{"compound": "orthorhombic TiSe", "space_group": "No. 62", "system": "(001) surface, 12.3 Å thick layer", "method": "DFT-PBEsol", "average distance from each atom to its closest neighbor [Å]": 2.503, "z_max − z_min of the slab's atomic positions [Å]": 11.25, "shortest interatomic distance d_min [Å]": 2.441}
{"compound": "delta′-NbN", "space_group": "No. 194", "system": "(10-10) surface, 5.1 Å thick layer", "method": "DFT (r2SCAN)", "average distance from each atom to its closest neighbor [Å]": 2.136, "z_max − z_min of the slab's atomic positions [Å]": 3.820, "shortest interatomic distance d_min [Å]": 2.119}
{"compound": "GeSiP2", "space_group": "Cm", "system": "(010) surface, 6.9 Å film", "method": "DFT-PBEsol", "average distance from each atom to its closest neighbor [Å]": 2.254, "z_max − z_min of the slab's atomic positions [Å]": 6.368, "shortest interatomic distance d_min [Å]": 2.200}
{"compound": "half-Heusler VFeSb", "system": "(110) surface, 4.1 Å thick layer", "method": "DFT-PBE", "remark": "doubtful", "average distance from each atom to its closest neighbor [Å]": 2.235, "z_max − z_min of the slab's atomic positions [Å]": 2.703, "shortest interatomic distance d_min [Å]": 2.058}
{"compound": "tetragonal FeCoNi", "space_group": "No. 107", "system": "(100) surface, 6.2 Å thick layer", "method": "DFT-PBE", "average distance from each atom to its closest neighbor [Å]": 2.405, "z_max − z_min of the slab's atomic positions [Å]": 4.825, "shortest interatomic distance d_min [Å]": 2.347}
{"compound": "rhombohedral PtTe", "space_group": "No. 166", "system": "freestanding sheet, 3-layer-thick film", "method": "rev-vdW-DF2", "average distance from each atom to its closest neighbor [Å]": 2.622, "thickness between the outermost atoms [Å]": 17.37, "mean interlayer d-spacing [Å]": 6.696}
{"compound": "HfTiO4", "system": "(001)-oriented slab, thickness ≈ 7 Å, indices referred to the ordered cell, Se substituted for the outermost O", "method": "DFT-PBEsol", "average distance from each atom to its closest neighbor [Å]": 2.040, "thickness between the outermost atoms [Å]": 7.346, "nearest-neighbour distance from a substitution site to the rest of the slab [Å]": 2.484}
{"compound": "Janus PtSSe", "system": "freestanding sheet, 5-layer-thick film", "method": "PBE+D3(BJ)", "average distance from each atom to its closest neighbor [Å]": 2.451, "thickness between the outermost atoms [Å]": 21.55, "mean interlayer d-spacing [Å]": 4.754}
{"compound": "Zn2SiO4", "space_group": "I-42d", "system": "(110) surface, 5.0 Å film", "method": "DFT-PBEsol", "average distance from each atom to its closest neighbor [Å]": 1.704, "z_max − z_min of the slab's atomic positions [Å]": 4.399, "shortest interatomic distance d_min [Å]": 1.594}
{"compound": "Al4PAsSb2", "space_group": "Cm", "system": "(010) surface, 4.1 Å film", "method": "DFT (r2SCAN)", "average distance from each atom to its closest neighbor [Å]": 2.407, "z_max − z_min of the slab's atomic positions [Å]": 2.932, "shortest interatomic distance d_min [Å]": 2.286}
{"compound": "orthorhombic Ta2CrSi6", "space_group": "No. 21", "system": "(001) surface, 6.5 Å thick layer", "method": "DFT-PBEsol", "remark": "doubtful", "average distance from each atom to its closest neighbor [Å]": 2.498, "z_max − z_min of the slab's atomic positions [Å]": 4.268, "shortest interatomic distance d_min [Å]": 2.483}
{"compound": "B2 ScCu", "space_group": "Pm-3m", "system": "(110) surface, 13.8 Å film", "method": "DFT-PBE", "average distance from each atom to its closest neighbor [Å]": 2.711, "z_max − z_min of the slab's atomic positions [Å]": 11.62, "shortest interatomic distance d_min [Å]": 2.673}
{"compound": "Ga4Al2Sb3As3", "space_group": "Cm", "system": "(010) surface, 6.3 Å film", "method": "DFT-PBEsol", "average distance from each atom to its closest neighbor [Å]": 2.508, "z_max − z_min of the slab's atomic positions [Å]": 4.897, "shortest interatomic distance d_min [Å]": 2.436}
{"compound": "hcp Al", "space_group": "No. 194", "system": "(11-20) surface, 5.7 Å thick layer", "method": "DFT-PBE", "average distance from each atom to its closest neighbor [Å]": 2.723, "z_max − z_min of the slab's atomic positions [Å]": 4.039, "shortest interatomic distance d_min [Å]": 2.723}
{"compound": "orthorhombic TiNbSi2", "space_group": "No. 65", "system": "(010) surface, 4.5 Å thick layer", "method": "DFT-PBEsol", "average distance from each atom to its closest neighbor [Å]": 2.570, "z_max − z_min of the slab's atomic positions [Å]": 2.094, "shortest interatomic distance d_min [Å]": 2.558}
{"compound": "orthorhombic MnCoNi2", "space_group": "No. 47", "system": "(110) surface, 3.9 Å thick layer", "method": "DFT (LDA)", "remark": "not the ground state", "average distance from each atom to its closest neighbor [Å]": 2.358, "z_max − z_min of the slab's atomic positions [Å]": 2.156, "shortest interatomic distance d_min [Å]": 2.340}
{"compound": "In2Hf2O7", "space_group": "C2/m", "system": "(010) surface, 9.0 Å film", "method": "DFT-PBEsol", "average distance from each atom to its closest neighbor [Å]": 1.980, "z_max − z_min of the slab's atomic positions [Å]": 8.139, "shortest interatomic distance d_min [Å]": 1.930}
{"compound": "rhombohedral RuFeBr6", "space_group": "No. 146", "system": "freestanding sheet, 1 layer thick", "method": "rev-vdW-DF2", "remark": "doubtful", "average distance from each atom to its closest neighbor [Å]": 2.503, "thickness between the outermost atoms [Å]": 2.878, "unit-cell edge length a [Å]": 6.370}
{"compound": "tetragonal ZrVSi", "space_group": "No. 129", "system": "(100) surface, 7.4 Å thick layer", "method": "DFT-PBE", "average distance from each atom to its closest neighbor [Å]": 2.571, "z_max − z_min of the slab's atomic positions [Å]": 5.583, "shortest interatomic distance d_min [Å]": 2.506}
{"compound": "FeSi-type RuSi", "space_group": "No. 198", "system": "(001) surface, 4.7 Å thick layer", "method": "DFT-PBE", "average distance from each atom to its closest neighbor [Å]": 2.395, "z_max − z_min of the slab's atomic positions [Å]": 3.026, "shortest interatomic distance d_min [Å]": 2.392}
{"compound": "rhombohedral GeBiTe2", "space_group": "No. 166", "system": "(11-20) surface, 4.1 Å thick layer", "method": "DFT-PBEsol", "average distance from each atom to its closest neighbor [Å]": 2.785, "z_max − z_min of the slab's atomic positions [Å]": 2.238, "shortest interatomic distance d_min [Å]": 2.714}
{"compound": "orthorhombic Ta5NbC3N3", "space_group": "No. 38", "system": "(010) surface, 4.5 Å thick layer", "method": "DFT (r2SCAN)", "average distance from each atom to its closest neighbor [Å]": 2.006, "z_max − z_min of the slab's atomic positions [Å]": 3.494, "shortest interatomic distance d_min [Å]": 1.980}
{"compound": "trigonal B3N2P", "space_group": "No. 156", "system": "(11-20) surface, 8.3 Å thick layer", "method": "DFT-PBEsol", "average distance from each atom to its closest neighbor [Å]": 1.590, "z_max − z_min of the slab's atomic positions [Å]": 8.239, "shortest interatomic distance d_min [Å]": 1.460}
{"compound": "BiSb3Se6", "space_group": "Cm", "system": "sheet, 2 layers", "method": "r²SCAN+D3(BJ)", "average distance from each atom to its closest neighbor [Å]": 2.792, "thickness between the outermost atoms [Å]": 16.66, "mean interlayer d-spacing [Å]": 9.735}